We ran r2SCAN+rVV10 on a surface Al atom (bonded to 3 O, and to F of the adsorbate; 0.4 Å above the adsorbate-free surface's top heavy atom) beside reacted SF4 (split into F3S (on O) and F (on Al)) on bare, unpassivated (0001) surface of the α polymorph of Al2O3 (coverage 0.73 × 10¹⁴ cm⁻²) (remark: other products may be lower) and found that its shortest Al–O bond length is 1.73 Å, its maximum Al–O bond length is 1.76 Å and its substrate–adsorbate bond distance d(Al–F) is 1.70 Å.